Simulation summary

With r²SCAN+rVV10, we obtain for single Au atom on freestanding 1H-WSe2 monolayer with an Se divacancy formed by removing the top and bottom Se atoms of one column (remark: this method missed its lab check) a −ΔE_ads at the most stable site, relative to the free atom of 2.87 eV, a transition-state energy for penetration relative to the free atom of -0.56 eV, an energy relative to bulk Au at its deepest site of 0.94 eV, a transition-state energy for passing through the sheet, relative to bulk Au of 3.26 eV, an energy relative to an adatom on the pristine sheet at its deepest site of -1.92 eV and a relative energy of the pass-through transition state (zero: adatom on pristine sheet) of 0.39 eV.